Simulation summary

When SiSbAs in Pbam is calculated with DFT (r2SCAN), the magnetic moment is 0.00 Bohr magnetons per atom.
When CoGeSb in P2_1/c is calculated with DFT (r2SCAN) (remark: the magnetic order is undecided), the magnetic moment is 0.00 Bohr magnetons per atom.
We ran DFT (r2SCAN) on TaCr2C2As in P6_3/mmc and found that its magnetic moment is 0.69 Bohr magnetons per atom.
We ran DFT (r2SCAN) on LaRuIrSi2 in P4/nmm and found that its magnetic moment is 0.00 Bohr magnetons per atom.
We ran DFT (r2SCAN) on CsCu6O8 in Cmmm and found that its magnetic moment is 0.00 Bohr magnetons per atom.
We ran DFT-PBEsol on CsRh4GeSiAs in Pmmm and found that its magnetic moment is 0.00 Bohr magnetons per atom.
When CsSr6N12 in I4/mmm is calculated with r²SCAN+rVV10, the magnetic moment is 0.00 Bohr magnetons per atom.
We ran r²SCAN+rVV10 on Zn2InGa2As3Te2 in Imm2 and found that its magnetic moment is 0.00 Bohr magnetons per atom.
We ran r²SCAN+rVV10 on Ag3SiTe3 in P-3 and found that its magnetic moment is 0.00 Bohr magnetons per atom.
When AcAs in Fm-3m is calculated with r²SCAN+rVV10, the magnetic moment is 0.00 Bohr magnetons per atom.
When Ca4Cu3Ga in Pmc2_1 is calculated with DFT (r2SCAN), the magnetic moment is 0.00 Bohr magnetons per atom.
When PdPt2Cu3Ag12Au18 in P-3m1 is calculated with DFT (r2SCAN), the magnetic moment is 0.00 Bohr magnetons per atom.
We ran r²SCAN+rVV10 on Ba3Ge5Si in P31m and found that its magnetic moment is 0.00 Bohr magnetons per atom.
We ran DFT (r2SCAN) on delta2-molybdenum mononitride and found that its magnetic moment is 0.00 Bohr magnetons per atom.
When MgIn8 in I4/mmm is calculated with r²SCAN+rVV10, the magnetic moment is 0.00 Bohr magnetons per atom.
We ran r²SCAN+rVV10 on Nd5Zn4Cl2 in I4/mmm (remark: 4f moments left out; the magnetic order is undecided) and found that its magnetic moment is 0.04 Bohr magnetons per atom.
When Lu7AgGe4O20 in P2_1/c is calculated with DFT (r2SCAN), the magnetic moment is 0.00 Bohr magnetons per atom.
When LiSrLa3ZnSb2O12 in Pc is calculated with DFT (r2SCAN), the magnetic moment is 0.00 Bohr magnetons per atom.
We ran DFT (r2SCAN) on TlIn15Sn16O56 in R-3m and found that its magnetic moment is 0.00 Bohr magnetons per atom.
We ran DFT (r2SCAN) on KAlTe2 in I-42d and found that its magnetic moment is 0.00 Bohr magnetons per atom.
We ran r²SCAN+rVV10 on potassium trichlorostannate (KSnCl3) in P2_12_12_1 and found that its magnetic moment is 0.00 Bohr magnetons per atom.
When ThPt12 in Immm is calculated with DFT (r2SCAN), the magnetic moment is 0.00 Bohr magnetons per atom.
We ran HSEsol on LiMg15Ge16Sb31S in P1 and found that its magnetic moment is 0.00 Bohr magnetons per atom.
When Mg14FeCrO16 in Pmmm is calculated with r²SCAN+U, the magnetic moment is 0.00 Bohr magnetons per atom.